HfTa2Sb [Cmcm]
functional: r²SCAN
5p orbital population per Sb atom (occupied states): 3.5
occupied Sb 5p band center relative to the Fermi level: -4.28 eV

Ca3Tb2PuN6 [C2/m]
functional: HSE
remark: 4f levels left out
calculated smallest valence-to-conduction band separation at the same k-point: 1.71 eV